Simulation summary

Task: estimate the DFT-r2SCAN result for InTiTaO6 (space group P312).
Answer: net magnetization 0.00 Bohr magnetons per atom

Task: estimate the r²SCAN+rVV10 result for Ag10Te (space group P-3).
Answer: net magnetization 0.00 Bohr magnetons per atom

Task: estimate the DFT-HSE06 result for ZnSO₄ (space group Pnma).
Answer: net magnetization 0.00 Bohr magnetons per atom

Q: What does DFT-r2SCAN give for Sr2Nb6OF16 (space group I4/m)?
A: The net magnetization is 0.00 Bohr magnetons per atom.

Task: estimate the r²SCAN+rVV10 result for Cd₂Zn₂(SH)S₃Br (space group P2₁/m).
Answer: net magnetization 0.00 Bohr magnetons per atom

Q: What does r²SCAN+rVV10 give for Pr₂Os₂I (space group P6₃/mmc) (remark: 4f moments left out)?
A: The net magnetization is 0.00 Bohr magnetons per atom.

Task: estimate the DFT-r2SCAN result for NiPtSi3 (space group P-3m1).
Answer: net magnetization 0.00 Bohr magnetons per atom

Q: What does r²SCAN+rVV10 give for SrY₂Ga₂O₅S₂ (space group I4/mmm)?
A: The net magnetization is 0.00 Bohr magnetons per atom.

Q: What does DFT-r2SCAN give for Ca₃B₂P₄ (space group C2/c)?
A: The net magnetization is 0.00 Bohr magnetons per atom.

Task: estimate the DFT-r2SCAN result for CaPt₁₀Cu₁₈Zn₃ (space group P4/mmm).
Answer: net magnetization 0.00 Bohr magnetons per atom

Task: estimate the DFT-r2SCAN result for Ta₂Ni₅Pd (space group P4/mmm).
Answer: net magnetization 0.00 Bohr magnetons per atom

Q: What does DFT-r2SCAN give for Hf₅Ta₂C₆O₂ (space group R3̄m)?
A: The net magnetization is 0.00 Bohr magnetons per atom.

Q: What does optB88-vdW give for Er₉Zr₂Co₂Ni₆Bi₁₁ (space group C2) (remark: 4f moments left out)?
A: The net magnetization is 0.00 Bohr magnetons per atom.

Q: What does DFT-r2SCAN give for TiTa₂Tl (space group P4/nmm)?
A: The net magnetization is 0.00 Bohr magnetons per atom.

Q: What does DFT-r2SCAN give for CaBi2O4 (space group C2/c)?
A: The net magnetization is 0.00 Bohr magnetons per atom.

Q: What does DFT-r2SCAN give for Ag₇(SeO₄)₄ (space group C2)?
A: The net magnetization is 0.04 Bohr magnetons per atom.

Task: estimate the DFT-PBEsol result for Pr₂PdTiO₇ (space group Imma) (remark: 4f moments left out).
Answer: net magnetization 0.00 Bohr magnetons per atom

Q: What does DFT-r2SCAN give for Ti₄Ni₁₁Pt (space group C2/m)?
A: The net magnetization is 0.00 Bohr magnetons per atom.

Task: estimate the DFT-r2SCAN result for SrLaScZrO₆ (space group Pc).
Answer: net magnetization 0.00 Bohr magnetons per atom

Task: estimate the r²SCAN0 result for Sr₃Y₈CuF₃₂ (space group P1) (remark: the magnetic order is undecided).
Answer: net magnetization 0.02 Bohr magnetons per atom

Q: What does DFT-r2SCAN give for SrCuIn (space group Pnma)?
A: The net magnetization is 0.00 Bohr magnetons per atom.

Q: What does r²SCAN+rVV10 give for NaCu₂Ga₃ (space group P4/nmm)?
A: The net magnetization is 0.00 Bohr magnetons per atom.

Q: What does DFT-r2SCAN give for RbGd₂H₂O₂ (space group P6₃/mmc) (remark: the magnetic order is undecided)?
A: The net magnetization is 2.10 Bohr magnetons per atom.

Q: What does DFT-r2SCAN give for Ce₂ZnZr₅N₁₀ (space group Cm)?
A: The net magnetization is 0.00 Bohr magnetons per atom.

Task: estimate the r²SCAN+rVV10 result for PrC₁₂Br₂ (space group Immm) (remark: 4f moments left out).
Answer: net magnetization 0.00 Bohr magnetons per atom

Q: What does r²SCAN+rVV10 give for Na₄RuPt₆Bi₆ (space group Im3̄m)?
A: The net magnetization is 0.00 Bohr magnetons per atom.

Task: estimate the r²SCAN+U result for Lu₃TiO₆ (space group R3̄) (remark: the magnetic order is undecided).
Answer: net magnetization 0.10 Bohr magnetons per atom

Task: estimate the r²SCANh result for La₈Ga₁₆O₃₅Se (space group C2).
Answer: net magnetization 0.00 Bohr magnetons per atom

Task: estimate the r²SCAN+rVV10 result for La5CTe4 (space group I4/m).
Answer: net magnetization 0.00 Bohr magnetons per atom

Task: estimate the DFT-r2SCAN result for NaSi2N3 (space group Cmc21).
Answer: net magnetization 0.00 Bohr magnetons per atom

Task: estimate the r²SCAN+rVV10 result for Tm₂SbTe₃ (space group P4̄m2) (remark: 4f moments left out).
Answer: net magnetization 0.00 Bohr magnetons per atom

Q: What does DFT-r2SCAN give for RbAg₂Te₂ (space group I4/mmm)?
A: The net magnetization is 0.00 Bohr magnetons per atom.